Computed values

Task: estimate the ωB97M-V//ωB97X-D3(BJ) result for gaseous CCl3Br (name: bromotrichloromethane).
Answer: Br 4p AO contribution to the excess-electron MO (optimized anion) 56 %, C 2p AO contribution to the excess-electron MO (optimized anion) 18 %, Cl 3p AO contribution to the excess-electron MO (optimized anion) 12 %, C 2s AO contribution to the excess-electron MO (optimized anion) 9 % and contribution from outside the free atoms' occupied shells to the extra electron's orbital in the optimised anion 4 %